Computed values

r2SCAN run on N on Si's site with added H near the interface of pseudomorphic Si0.5Ge0.5 on Si(001), 3.1 angstroms inside the silicon from interface 1 (remark: one site in one model; not checked against measurements) finished: energy gain on capture of a free H atom (positive if bound) without change of the charge state 0 = 2.93 eV, energy gain upon attaching an isolated hydrogen atom with the electron chemical potential at the VBM of Si0.5Ge0.5 = 2.93 eV, Eb vs. free H atom (EF = Ev + Eg/2 in Si0.5Ge0.5, > 0 if bound) = 2.89 eV, BE w.r.t. free H atom (positive = bound, EF at Si0.5Ge0.5 CB edge) = 2.69 eV